Calculated properties

- orthorhombic V-Pt compound V11Pt (Immm, orthorhombic), (001) face, film 12.4 angstroms in thickness: r²SCAN γ_surf 3.06 J/m^2
- monoclinic NaAgF2 (sodium silver fluoride) (C2/m, monoclinic), (100) face, film 5.4 angstroms in thickness: HSE06 computed band-gap energy 3.84 eV